First-principles data

* reaction Rh(C2H4)2(Cp)* → Rh(C2H4)(Cp)* + C2H4* on Rh(111) precovered with 10.2 O per nm², supercell area of 1.57 nm²: RPBE//rev-vdW-DF2 (remark: it binds differently on the clean surface) difference in gas-referenced transition-state energy between the covered and clean surfaces (covered − clean) -0.82 eV
* clean W(110), ordered monolayer of the sulfonic acid C10H5F17O3S (R-SO3H → RSO3* + ½ H2, R = 1H,1H,2H,2H-perfluorodecyl), coverage 3.54 molecules nm⁻², 1 per surface cell: BEEF-vdW on rev-vdW-DF2 geometries (remark: this kind of calculation missed its lab check; such changes were mostly too negative) ΔΦ -1.05 eV
* Mo(NH)I2 adsorbed on Mo/N-terminated β-Mo2N(001): rev-vdW-DF2 (remark: this method missed its lab check; the program warned about an electronic state; some starts fell apart, so it may be short-lived) formation energy relative to Mo(s), HI(g), NH3(g) and H2(g) -3.99 eV
* c-Si, selenium-vacancy complex, total magnetic moment 1 μB for q = +1 and 2 μB for q = 0: HSE06 hybrid DFT (remark: the spin is unsure) generalized coordinate change ΔQ, charge states +1/0 3.61 amu^½ Å, largest single-atom relaxation between charge states +1 and 0 0.28 Å
* bcc Mo Σ5 (001) twist grain boundary containing Ge, one segregated atom for every 0.99 nm² of boundary: RPBE (remark: the same calculation in r2SCAN missed its lab check) min E_seg vs. substitutional solute in bulk Mo (E_seg < 0: segregation favored) -0.82 eV
* Si/Ti-terminated Ti5Si3(0001) with adsorbed CHOH: rev-vdW-DF2 (remark: the program warned about an electronic state) q_ads (Bader) -1.03 e, ΔΦ (after minus before adsorption) at one adsorbate per 1.44 nm² -0.11 eV, highest unscaled harmonic adsorbate frequency ω_max 3574 cm^-1
* single Al atom on free-standing ML 1T-HfSe2 with a top-bottom Se vacancy pair at the shortest possible separation, TS for passing through the sheet: r²SCAN+rVV10 atom-to-midplane distance of the sheet 0.04 Å, Bader charge on the Al atom 0.40 e, minimum Al–Hf distance 2.65 Å, distortion energy of the sheet 0.50 eV
* Pd_ad on free-standing ML 2H-MoSe2: dielectric-dependent range-separated hybrid r²SCAN (remark: a charge is only barely stable) charge state with the lowest formation energy at midgap E_F 0.00 e, most positive stable charge state 1 e, most negative thermodynamically stable charge 0.00 e
* gas-phase reaction TeH(OSiMe3) → Te + SiMe3(OH): r²SCAN-D4//PBE0-D3(BJ) (remark: not checked against measurements; the products need a change of spin) enthalpy of activation at 298 K (one step) 157.3 kJ/mol
* (111) surface of iridium with 25% of its fcc hollows occupied by oxygen in a 2×2 superstructure, surface Ir atom (bonded to O and 9 Ir, and to N of the adsorbate; 1.0 Å below the adsorbate-free surface's top heavy atom) beside intact adsorbed NH2, θ = 0.98 nm⁻²: r²SCAN on r²SCAN+rVV10 geometries Ir Bader charge (ground state) 0.38 e, Bader charge of Ir with the core hole (hole charge included) 0.21 e
* shorted metal-ferroelectric-metal structure of Pca2_1 Hf0.5Zr0.5O2(001) with Mo(110) as top and bottom electrodes, 8 cation planes thick, ordered alloy, bcc Mo strained to fit the film, abrupt single-domain model, polarization counted from cubic fluorite, with 1/2 O added and 1/2 H added for each outermost cation at its top interface, polarized toward the top interface: TASK on r²SCAN+rVV10 geometries (remark: not checked against measurements) E_z in the film (+z along the out-of-plane polarization) -0.7 MV/cm
* gaseous InCl2⁻, singlet, anion of: indium dichloride: ωB97X-D3(BJ) harmonic vibrational frequency of mode 1 of 3 (ascending order) 89 cm^-1, harmonic vibrational frequency of mode 2 of 3 (ascending order) 231 cm^-1, harmonic vibrational frequency of mode 3 of 3 (ascending order) 252 cm^-1
* O vacancy with added F near the amorphous Al2O3/amorphous InGaZnO4 interface, 1.2 angstroms inside the Al2O3 (amorphous) from interface 1: r2SCAN meta-GGA (remark: one site in one model; shallow levels aren't counted; includes a wider rearrangement of the stack) charge state stable throughout the band gap of amorphous InGaZnO4 1 e
* amorphous phase of In-Ga-Zn-O with 4:1:1 cation stoichiometry, O atom (neighbours Ga at 1.82 Å (which has 4 O), Zn at 1.85 Å (4 O), In at 2.22 Å (4 O); 3.37 Å from the defect) at an O vacancy (charge 0; the missing O was bonded to 3 In and 1 Ga; nearest metals Ga at 1.5 Å, In at 1.8 Å, In at 2.3 Å, In at 2.8 Å and In at 3.8 Å): r2SCAN meta-GGA (remark: such values missed their lab check; a learned potential made the glass) ¹⁷O QCC (C_Q) 5.78 MHz, η_Q 0.29
* SiO2(101) (α-cristobalite, single SiOH: 4.9 nm⁻²), surface O atom (bonded to Si; accepting an H bond from N, accepting 2 H bonds from O; 0.3 Å below the adsorbate-free surface's top heavy atom) beside reacted N,N'-dimethyl-2,4-pentanediimine (enamine) (turned into C7H15N2 (with H from the slab, with no bond to the surface)), θ = 0.61 nm⁻²: r²SCAN ΔSCF on r²SCAN+rVV10 geometries (remark: its lab check passed, but had no case like this; other products may be lower) O 1s core ionization energy (relative to the vacuum level of the surface with no adsorbate, calibrated using one experimental peak) 535.37 eV, O 1s chemical shift referenced to the substrate's own O 1s line -2.61 eV, O 1s initial-state shift vs. the substrate line -1.92 eV, O 1s final-state shift vs. the substrate line -0.69 eV
* the gas-phase reaction InMe3(OMe2) → InMe3 + Me2O: PBE0-D3(BJ) (remark: this method missed its lab check) bond dissociation enthalpy at 298 K 45.4 kJ/mol, reaction entropy change at 298 K, 1 bar 148 J/(mol K)
* elementary step SiF2N(CH3)2* → N(CH3)2* + SiF2* on Si-terminated IrSi(011) (b < a < c setting): RPBE//rev-vdW-DF2 forward activation barrier from the adsorbed reactant 0.49 eV
* Si–N bond cleavage by HF together with H3O⁺ in the silicon nitride cluster model Si(NH2)2(OH)-N(SiH3)2 in aqueous solution, explicit solvation by 3 extra waters, 1 molar etchant in preassociated form, associative channel: ωB97M-V/C-PCM//B3LYP-D4 (remark: this method missed its lab check; in ωB97M-V/SMD it lies below a neighboring minimum, so is no barrier from that side) relative Gibbs energy of TS4 (hydrogen transfer, 25 °C, separated reactants taken as zero) -93.2 kJ/mol
* anti-NiAs-type RhB: PBEsol + Boltzmann transport with electron-phonon scattering (remark: the same calculation in r2SCAN missed its lab check on Hall coefficients for a constant mean free path) initial slope dρ_H/dB of the ordinary Hall resistivity for B ∥ a at 295 K (negative if electron-like) 3.50 ×10⁻¹⁰ m³/C, ordinary Hall resistivity per unit field ρ_H/B at 295 K for weak B along c (negative for electron-like conduction) 0.476 ×10⁻¹⁰ m³/C, orientation-averaged normal Hall coefficient at 295 K (low field, negative for n-type conduction) 2.49 ×10⁻¹⁰ m³/C, Hall mobility μ_H limited by electron-phonon scattering (T = 295 K, from orientationally averaged quantities) 34 cm2/V·s
* gaseous Zr(NMe2)3(OAc): PBE0-D3(BJ) d_min(Zr-N), central atom to ligand 2.025 Å, maximum Zr-N distance between the central atom and its ligands 2.045 Å, d_min(Zr-O), central atom to ligand 2.256 Å, maximum Zr-O distance between the central atom and its ligands 2.303 Å, intrinsic atomic orbital charge on the central Zr 1.45 e, Q_Bader of the central Zr 2.45 e
* the gas-phase ion-pair formation e⁻ + ZrO → Zr⁺ + O⁻ + e⁻: B2GP-PLYP-D3(BJ)//ωB97X-D3(BJ) (remark: not checked against measurements; a ground state's spin is unsure; an atom's spin-orbit lowering may be too small) thermodynamic threshold energy at 0 K 12.99 eV
* ZnInGaO4 (space group #160), beryllium substituting for zinc, direction-averaged, ordered cell, neutral charge state, n_def = 1×10^20 cm^-3: r²SCAN + T-matrix and Boltzmann transport (remark: this method missed its lab check; the real, disordered material conducts heat much less well) κ_ph at T = 200 K 37.2 W/m-K, κ_ph at T = 400 K 15.9 W/m-K, κ_ph at T = 600 K 10.3 W/m-K
* aqueous [WO2(OH)2(H2O)2], distorted octahedral, singlet: ωB97M-V/SMD//B3LYP-D4 with no outer waters Wiberg bond index (WBI) of the W–oxo bond 1.66, bond order between tungsten and coordinated OH⁻ from Wiberg analysis 0.75, Wiberg index of the tungsten–water bond 0.20
* amorphous HfO2 surface with an OH density of 6.7 nm⁻², reaction OH* + triazole → C2H2N3* + H2O (triazole = 1,2,4-triazole), supercell area 1.19 nm², p_gas = 10 Pa: transition-state theory on ωB97M-V//r²SCAN+rVV10 (remark: r2SCAN+rVV10 missed its lab check on sticking probabilities; a lower path may exist; one patch of a glass that a learned potential made) log10 of net reaction events per site per second at 150 °C, disregarding competing reactions 0.5, log10 of net reaction events per site per second at 250 °C, disregarding competing reactions 3.5, log10 of net reaction events per site per second at 350 °C, disregarding competing reactions 4.2, log10 of net reaction events per site per second at 450 °C, disregarding competing reactions 4.1
* dissociative attachment process e + HfCl3(OSiH3) → Cl + HfCl2(OSiH3)⁻ in the gas phase: PBE0-D3(BJ)//ωB97X-D3(BJ) (remark: not checked against measurements) thermodynamic threshold energy at 0 K 4.16 eV
* amorphous Si3N4 with 4.3 NH2 and 4.3 NH per nm², reaction MoF6 → MoF5* + F* at a full inhibitor layer of acetic acid (bound by AcOH + NH2* → C2H3O2* + NH3; 4.3 per nm²), less one molecule per cell,, 1.16 nm² cell, gas at 10 Pa: transition-state theory on optB88-vdW//r²SCAN+rVV10 (remark: not checked against measurements; its edge-sharing tetrahedra may be unusually reactive; one patch of a glass that a learned potential made; the slab has a lower form; with estimated vibrations) activation energy of the reaction from the adsorbed state, from the local Arrhenius slope at 400 °C 0.62 eV, decadic logarithm of the rate coefficient in s⁻¹ for reaction out of the adsorbed state at 400 °C 8.1, log10 of the back-reaction rate constant in s⁻¹ at 400 °C 5.4, lg(r_f / s⁻¹) per site, reverse reaction excluded, T = 400 °C 0.7
* gas-phase Se⁻ formation from Se(SH)⁻ by SH elimination: ωB97M-V//ωB97X-D3(BJ) (remark: not checked against measurements) ΔE of dissociation at 0 K 2.62 eV
* unimolecular decomposition of ICN(g) to CI(g) and N(g), parent molecule: cyanogen iodide: r²SCAN-D4//ωB97X-D3(BJ) (remark: not checked against measurements) bond dissociation energy D_0 8.02 eV
* CH3NH2 adsorbed on Al/Rh-terminated RhAl(110): RPBE//rev-vdW-DF2 (remark: the same calculation in rev-vdW-DF2 missed its lab check) ΔE_ads (negative for stable adsorption) -0.49 eV, formation energy taking CH4(g), NH3(g) and H2(g) as reference states 0.67 eV
* perovskite BiAlO3, stress-free, space group R3c, pseudocubic axes a ≤ b ≤ c, single domain at 0 K and fixed strain: DFT-LDA (remark: not checked against measurements; the cell is polar, so this may be a frozen ferroelectric's response) effective k value along c over ±1 MV/cm 55.5, field-induced polarisation along c at 1 MV/cm, stiffer sense 4.47 μC cm⁻², charged energy density at 1 MV/cm along c, in the less polarisable sense 2.18 J/cm³, induced polarization at 1 MV/cm in the softer direction along the c axis 5.17 μC cm⁻², volumetric energy density stored on charging to 1 MV/cm along c with the softer bias polarity 2.66 J/cm³
* dissociative attachment process e + NiCl2(NH3) → Cl + NiCl(NH3)⁻ in the gas phase: B2GP-PLYP-D3(BJ)//ωB97X-D3(BJ) (remark: not checked against measurements; a ground state's spin is unsure) thermodynamic threshold energy at 0 K 2.53 eV
* reaction H2* + I* → HI* + H* on Al-terminated γ-TiAl(110): rev-vdW-DF2 (remark: this method missed its lab check; probably too high; only an estimate, as no saddle converged) activation barrier with respect to the separately adsorbed reactants 1.57 eV